DFT results

Crystal  System  Theory  Remark  Quadrupole coupling C_Q of ¹¹⁵In [MHz]  Field-gradient asymmetry η
low-density amorphous InGaZnO4 (4.75 g/cm³)  In atom (bonded to 6 O; 2.53 Å from the defect) at interstitial H (charge -1; as a hydroxyl; nearest metals Zn at 2.4 Å, In at 2.5 Å, Zn at 2.5 Å, Zn at 2.9 Å and Ga at 3.1 Å)  r2SCAN  such values missed their lab check, which had only other elements; a learned potential made the glass; metals trap two of the electrons, and in HSE06 such forms are almost never as stable as charge +1  -115  0.67